Crystal & System & Theory & Remark & Result \\
\hline
pristine Ru(0001) & reaction C2F3O2* → C2F3O* + O* at a full inhibitor layer of CF3COOH (bound by CF3COOH → C2O2F3* + ½ H2; 6.3 per nm²), 1.57 nm² of surface per supercell & transition-state theory on optB88-vdW//r²SCAN+rVV10 & r2SCAN+rVV10 missed its lab check on layers' densities and losses; the products may lie far above their lowest places; with estimated vibrations & log10 of the back-reaction rate constant in s⁻¹ at 250 °C 9.0 \\
pristine Cu(111) & reaction C8H18O3P* → C8H17* + HO3P* at a full inhibitor layer of octylphosphonic acid (bound by OctPO3H2 → PC8H18O3* + ½ H2; 5.4 per nm²), 1.48 nm² of surface per supercell & rev-vdW-DF2//r²SCAN+rVV10 & r2SCAN+rVV10 missed its lab check on layers' densities and losses; other bonds change too; the products may lie far above their lowest places & energy change of reaction, with the products still adsorbed 2.47 eV \\
β-Si3N4(0001) with 6.0 OH and 6.0 NH per nm², carrying the product of O-H* + Mo(C6H6)2 → O-Mo(C6H6)(C6H6·H)* & reaction Mo(C6H6)(C6H6·H)* + H2 → MoH(C6H6)(C6H6·H)* + H* (with that H on an atom that held the fragment), 1.50 nm² of surface per supercell & r²SCAN+rVV10 & the slab has a lower form & d$_{TS}$(H–O) of the bond formed in the reaction 2.01 Å; d$_{TS}$(Mo–H) of the bond formed in the reaction 2.48 Å; H-H distance at the transition state, for a bond that the reaction breaks 0.76 Å; minimum possible magnitude of the transition state's imaginary frequency 319 cm^-1 \\
amorphous HfO$_2$ surface with an OH density of 6.7 nm⁻² & reaction [C3H7O]* + HfCl4 → Cl* + [C3H7O]HfCl3 at a full inhibitor layer of isopropanol (bound by iPrOH + OH* → C3H7O* + H2O; 5.0 per nm²), 1.19 nm² slab cell, gas phase at 10 Pa & transition-state theory on optB88-vdW//r²SCAN+rVV10 & not checked against measurements; one patch of a glass that a learned potential made; other bonds change too; with estimated vibrations & log10 k$_{des}$ (k$_{des}$ in s⁻¹) for the gaseous product at 250 °C 11.1 \\